formula; space group; system; functional; remark; result
(001)-oriented polar orthorhombic Hf₀.₅Zr₀.₅O₂ (space group Pca2_1) between short-circuited (110)-oriented tungsten electrodes; -; 8 cation planes thick, ordered alloy, bcc W strained to fit the film, abrupt single-domain model, polarization counted from cubic fluorite, with V in place of all the outermost cations and 1/2 O added for each outermost cation at its top interface, polarized away from the top interface, planes counted from the interface that the polarization points away from; r2SCAN+rVV10; not checked against measurements; "layer-resolved density of states at EF for cation layer 7 0.0084 per eV per cation; layer-resolved density of states at EF for cation layer 8 0.21 per eV per cation"
aqueous cleavage of the Si-H bond of SiF₃-H by HF₂⁻ with NH₄⁺; -; associative mechanism, 3 additional explicit waters, preformed etchant complex at 1 mol/L; r2SCAN-D4/SMD//B3LYP-D4; "this method missed its lab check; no saddle was found, so a constrained structure stands in for it"; free energy of TS1 (Si–O formation with H transfer) relative to the isolated reactants at 25 °C 29.2 kJ mol⁻¹
interstitial H near the interface of amorphous La2O3 on amorphous SiO2; -; 3.5 Å into the amorphous SiO2 from interface 2, bonded to 1 O at charge +1, bonded to 1 Si at charge -1; HISS; "one site in one model; shallow levels aren't counted; includes a wider rearrangement of the stack; its depth differs with its charge"; "stable charge state q at EF = EV (amorphous La₂O₃) 1 e; q at EF = E_CBM of amorphous La₂O₃ -1 e"
α-Al₂O₃; -; Al vacancy next to C incorporated on the Al sublattice, most favourable atomic arrangement for each defect charge; HSEsol; "the spin is unsure; the supercell may bias an open shell's anisotropy; not checked against measurements"; "lowest principal value of the force dipole tensor at defect charge q = 0 (positive when it dilates the crystal) 0.8 eV; median of the three elastic dipole tensor eigenvalues for the defect with charge 0 (positive when the crystal tends to expand) 3.1 eV; largest principal value of the elastic dipole tensor in charge state 0 (positive for lattice expansion) 17.5 eV"
Fe monomer on bare AlN(101̄0); -; -; DFT (PBEsol); the same calculation in r2SCAN+rVV10 missed its lab check on barriers; "adatom migration barrier for hopping in the most favourable direction 0.379 eV; adatom migration barrier for hopping in the second most favorable direction 1.472 eV"
free-standing (001) slab of tetragonal (P42/nmc) Hf₀.₅Zr₀.₅O₂ with 4 cation layers; -; indexing cell 3.6 × 3.6 × 5.2 Å, Hf–Zr alternating-plane order, in-plane strain relaxed, as-cut areas, bare faces; PBEsol on r2SCAN+rVV10 geometries; "not checked against measurements; the film left that phase as it relaxed, and what it became depends on the search"; surface excess energy per unit area relative to the parent crystal, averaged over both sides 0.785 J/m²
a single Co adatom on one layer of pseudomorphic Co on Ru(0001); -; -; DFT (PBEsol); "the same calculation in r2SCAN+rVV10 missed its lab check on metal adatoms; it's partly embedded in the top layer; the added element's arrangement is assumed"; ΔE_ads from the free atom (negative = exothermic) -4.901 eV
atomic I adsorbed on Si-terminated NiSi₂(111) precovered with 15.6 Si per nm²; -; simulation cell of 1.15 nm² in the surface plane; rev-vdW-DF2; -; d_min(I–Si), adsorbate I to surface Si 2.53 Å
non-crystalline In-Zn oxide of metal composition In:Zn = 1:1; -; "O atom (bonded to 3 In and 1 Zn; 3.84 Å from the defect) at interstitial H (charge -1; as a hydroxyl; nearest metals Zn at 2.5 Å, Zn at 2.5 Å, In at 2.6 Å, In at 2.9 Å and In at 3.1 Å)"; r2SCAN meta-GGA; "not checked against measurements; a learned potential made the glass; it may ionize in a larger cell; metals trap two of the electrons, and in HSE06 such forms are almost never as stable as charge +1; includes a lasting rearrangement of the glass; without the cell's charged background, about 0.2 eV higher per unit of positive charge; with the core hole its sign may differ"; "O 1s BE shift (initial state only) vs. mean O BE of the defect-free film 0.15 eV; initial-state ΔBE(O 1s) vs. the same atom without the defect 0.08 eV"
wurtzite GaN; P63mc; Ru on Ga's site, charge -1, spin 2, about Cs symmetry, nucleus: Ga with 4 N at 1.95 Å, 5.22 Å from the atom with the most spin; PBEsol on HSE06 geometries; the ground state is unsure; "CQ(⁶⁹Ga) -0.73 MHz; site spin magnetisation (Voronoi-cell integration) 0.004 electrons"
amorphous Si2N2O with 1.7 NH2, 3.4 OH and 3.4 NH per nm²; -; "etch step (*O)Si(OH)3 + H2O(g) → *OH + Si(OH)4(g) (H2O breaking the last Si-O back bond; once the site has reacted with 2 H2O), at the Si that starts bonded to O at 1.62, O at 1.62, O at 1.63 and O at 1.63 Å, whose 1.62 Å bond breaks, 1.18 nm² cell"; transition-state theory on rev-vdW-DF2//r2SCAN+rVV10; "r2SCAN+rVV10 missed its lab check on barriers; its edge-sharing tetrahedra may be unusually reactive; one patch of a glass that a learned potential made; one site of one small amorphous model; the surface is metastable, as it has a lower form"; "base-10 logarithm of the reaction rate in s⁻¹ per unoccupied site, starting from the gaseous reactant at 1 Torr and 25 °C -14.5; base-10 logarithm of the reaction rate in s⁻¹ per unoccupied site, starting from the gaseous reactant at 1 Torr and 250 °C -7.7; base-10 logarithm of the reaction rate in s⁻¹ per unoccupied site, starting from the gaseous reactant at 1 Torr and 600 °C -4.0; log base 10 of the per-second reaction rate constant of the adsorbed species at 25 °C -11.8; log base 10 of the per-second reaction rate constant of the adsorbed species at 250 °C -1.7; log base 10 of the per-second reaction rate constant of the adsorbed species at 600 °C 3.7"
hydroxyl-covered monoclinic ZrO₂(1̄11) with a bridging OH density of 4.5 × 10¹⁴ cm⁻²; -; "surface O atom (bonded to H and Zr, and to Hf of the adsorbate; 0.2 Å above the adsorbate-free surface's top heavy atom) beside intact adsorbed Hf(MeCp)2Me(OMe), areal coverage of 0.75 per square nanometer"; r2SCAN+rVV10; -; "O-H bond distance 0.96 Å; O-Zr bond distance 2.15 Å; O–Hf(ads) bond length 2.26 Å"
interstitial H in amorphous In-Ga-Sn oxide (In:Ga:Sn = 4:1:1); -; -; HISS; "a learned potential made the glass; not checked against measurements; some of its traps are shallow in r2SCAN, and may ionise in a larger cell"; inter-site SD of the energy change on going from the hydride to a hydroxyl beside two trapped electrons at net charge -1 0.56 eV
adsorbate-free Ge(100) with buckled Ge-Ge dimers in a p(2×2) arrangement; -; "surface Ge atom (bonded to 3 Ge, and to Co of the adsorbate; 0.5 Å below the adsorbate-free surface's top heavy atom) beside intact adsorbed dicobalt hexacarbonyl tert-butylacetylene, areal coverage of 0.78 per square nanometer"; r2SCAN on r2SCAN+rVV10 geometries; partly dissociated, with a bond stretched by over 18%; "Ge Bader charge (ground state) 0.13 e; Bader charge of Ge with the core hole (hole charge included) -0.21 e"
atomic Cu adsorbed on Al-terminated θ-CuAl2(001) precovered with 6.2 C2H5 per nm²; -; 1.46 nm² cell; rev-vdW-DF2; "the surface itself rearranges; the layer rearranges into a lower form than its reference; an adsorbed atom has sunk below the surface"; "d_min(Cu–Al), adsorbate Cu to surface Al 2.37 Å; shortest Cu_ads–Cu_surf distance 2.62 Å"
bromine-terminated silicon (100) in the 2×1 reconstruction (one Br at each end of every dimer); -; one impact of a neutral 25 eV Cl atom, straight down the normal, aimed 0.93 Å off the Br atom sitting 2.1 Å above the top and 0.70 Å off the Si atom at the top, slab at 0 K, at the point of strongest force on the projectile; RPBE on r2SCAN geometries; "not checked against measurements; one trajectory, not a mean"; potential energy V (zero for the slab at rest with the projectile far away) 11.20 eV
amorphous SiO₂ with a surface F coverage of 4.1 nm⁻²; -; "etch step (*O)SiF3 + CH3F(g) → *OCH3 + SiF4(g) (CH3F breaking the last Si-O back bond; once the site has reacted with 2 HF), four-coordinate Si site, Si-F = 1.56/1.57/1.57 Å and Si-O = 1.60 Å in the initial state, 1.60 Å bond dissociates, 1.45 nm² periodic cell"; r2SCAN+rVV10; "not checked against measurements; one patch of a glass that a learned potential made; one site of one small amorphous model; the surface is metastable, as it has a lower form"; "binding energy of the reactant to the surface (negative if bound) -0.35 eV; ΔE (separated reactants → separated products) -0.05 eV; final-state energy relative to the separated reactants (products still adsorbed) -0.06 eV; E_des of the gaseous product 0.01 eV"
protolytic elimination of HCl from IrCl₃ + N₂H₄ to form Ir(NH₂NH)Cl₂ in the gas phase; -; -; r2SCAN-D4//ωB97X-D3(BJ); "the same calculation in ωB97M-V missed its lab check on activation energies; strong spin-orbit coupling is left out"; enthalpy of the transition state at 298 K relative to the separated reactants for step 2 of 2 on the triplet pathway -86.2 kJ mol⁻¹
monoclinic Ga₂O₃; -; Ti incorporated on the Ga sublattice next to Li incorporated on the Ga sublattice, charge 0, spin 1/2, on the Ga site with 4 O at a mean 1.84 Å and the Ga site with 6 O at a mean 2.00 Å, about C1 symmetry, nucleus: Ti with 6 O at 1.75 to 2.21 Å, part of the defect, 4.52 Å from the atom with the most spin; PBEsol on HSE06 geometries; not checked against measurements; ⁴⁷Ti quadrupolar coupling constant -37.0 MHz
uncharged 180° domain wall in SnS-type GeS monolayer; -; at +2% strain along the armchair axis with the other axis held, started between two rows, two walls per 10 cells; DFT-LDA; "not checked against measurements; the wall may be at a saddle, and functionals differ widely"; "domain wall energy (negative if stripe domains are favored) 73.02 meV/Å; wall width w from the largest gradient between rows 5.2 Å; polar displacement ratio u_max/u0 (peak between walls over uniform layer) 0.99"
AsGa; -; As vacancy next to Si incorporated on the As sublattice, M_tot = 0 μ_B at q = +2, M_tot = 1 μ_B at q = +1; HISS; "one charge is never the lowest (negative U); such values missed their lab check"; "vertical emission energy for recombination of a conduction band electron with the defect in charge state +2 0.73 eV; E_abs for electron photoemission to the conduction band from q = +1 (vertical) 1.66 eV; vertical emission energy for recombination of a valence band hole with the defect in charge state +1 0.06 eV; vertical hole photoionization energy of the defect in charge state +2 0.99 eV"
the gas-phase dissociative ionization e⁻ + SbCl2(NHtBu) → SbCl(NHtBu)⁺ + Cl + 2 e⁻; -; -; ωB97M-V//ωB97X-D3(BJ); not checked against measurements; 0 K thermochemical limit for the reaction 10.30 eV
bare MgO(100); -; F atom (bonded to Cl) of intact adsorbed ClF3, coverage 0.71 per nm²; r2SCAN ΔSCF on r2SCAN+rVV10 geometries; "its lab check passed, but had no case like this; at best metastable, as a reacted form is lower; less sure, as electrons probably drifted into a level that the hole pulls down"; binding energy Eb of the fluorine 1s level with respect to the vacuum level of the surface without adsorbates (calibrated to one measured line) 688.43 eV
non-crystalline GeSe₂; -; one N2 molecule, deepest energy well in a single cell, centered 3.61 Å from the closest atom of the undisturbed matrix, with a closest contact of 3.53 Å between N and Se; r2SCAN on r2SCAN+rVV10 geometries; "not checked against measurements; a learned potential made the glass"; incorporation energy E_inc (free-gas reference, negative means bound) -0.02 eV
non-crystalline Y₂O₃; -; reaction Y-O + NH3 → Y-NH2 + H-O of one molecule with one Y-O bond, lowest value found among bonds of this type; rev-vdW-DF2 on r2SCAN+rVV10 geometries; "barely checked against measurements; a learned potential made the glass; probably about 0.2 eV too low, to judge by coupled cluster on molecules; the search is unsure in glasses with a metal; the attacked bond doesn't fully break"; ΔE‡ (relative to the separated gas molecule and glass) -0.03 eV
an O vacancy with added H near the interface of amorphous Al2O3 on β-Ga2O3(-201); -; 3.3 Å into the β-Ga2O3 from interface 1; HISS; "one site in one model; shallow levels aren't counted; the passivant doesn't stay bonded at the defect"; "equilibrium charge state for EF at EV of β-Ga₂O₃ 3 e; most stable charge state q with Fermi level at the conduction-band minimum of β-Ga₂O₃ 1 e"
Al-doped rock-salt MgO with 2 Mg vacancies (4 Al for Mg in 16 formula units); -; zero-stress geometry in C2/m, lowest-energy atomic arrangement found, axes chosen so that apc ≤ bpc ≤ cpc; DFT (PBEsol); the same calculation in r2SCAN+rVV10 missed its lab check; "soft TO mode frequency for E ∥ a 137 cm-1; frequency of the soft mode polarized along b 284 cm-1; frequency of the soft mode polarized along c 250 cm-1; a-axis soft-mode contribution normalized to the a-axis ionic dielectric constant 0.78; soft-mode dielectric strength normalised to the sum over all polar phonons (E ∥ b) 0.11; soft-mode share of the c-axis lattice permittivity 0.13"
Ge at the Mo/TaN coincidence phase boundary, (110) plane of Mo against the Ta-terminated (0001) plane of WC-type TaN; -; one impurity atom per 1.05 nm², near-coincidence match of 15:14 surface cells, in-plane rotation 0.4°, misfit accommodated by straining TaN 1.4% and -0.7%; DFT (PBEsol); "not checked against measurements; an idealized interface, with no sites tried inside the TaN"; segregation energy at the most stable site, relative to a substitutional site in bulk Mo (negative = favorable segregation) -0.43 eV
a-HfO₂ (6.7 F/nm²); -; Mo atom (bonded to 6 F, and to O of the surface) of intact adsorbed MoF6, areal coverage of 0.84 per square nanometer; PBEsol ΔSCF on r2SCAN+rVV10 geometries; "its lab check passed, but had no case like this; one small patch, and a learned potential made the glass; the surface is metastable, as it has a lower form; its calibration, in a metal, may not carry over; a bond of the surface opens; less sure, as electrons probably drifted into a level that the hole pulls down; functionals disagree widely; less sure for a transition metal in a compound"; binding energy Eb of the molybdenum 3d5/2 level with respect to the vacuum level of the surface without adsorbates (calibrated to one measured line) 239.54 eV
bare hexagonal La2O3(0001); -; ordered monolayer of the sulfonic acid C6H6O3S (R-SO3H → RSO3* + H*, R = phenyl, H* on a surface anion), 4.99 molecules per nm², 2 per cell; r2SCAN+rVV10 on rev-vdW-DF2 geometries; "this kind of calculation missed its lab check; such changes were mostly too negative; includes a rearrangement of the surface"; vacuum level shift ΔE_vac on coating, excluding band bending -1.28 eV
Zr-doped layered hexagonal AlN with charge-compensating cation vacancies (Zr on 6.25%, vacancies on 2.08% of cation sites), layers held flat; -; in-plane cell vectors of the wurtzite phase's (0001) plane scaled by -2% biaxial strain, one special quasi-random Al₄₄Zr₃N₄₈ cell; r2SCAN+rVV10; -; "Al effective coordination number 3.3; average first-shell bond length of Al 1.790 Å; Zr effective coordination number 4.0; average first-shell bond length of Zr 1.996 Å; N effective coordination number 3.2; average first-shell bond length of N 1.799 Å"
MoCl₄ adsorbate on a Mo/Si-terminated (110) slab of tetragonal MoSi₂; -; -; detailed balance with unit sticking on r2SCAN+rVV10//rev-vdW-DF2; the same calculation in rev-vdW-DF2 missed its lab check on binding energies; "log10 of the thermal desorption rate constant k_des in s⁻¹ at 200 °C -34.7; log10 of the thermal desorption rate constant k_des in s⁻¹ at 300 °C -25.4; log10 of the thermal desorption rate constant k_des in s⁻¹ at 400 °C -19.0"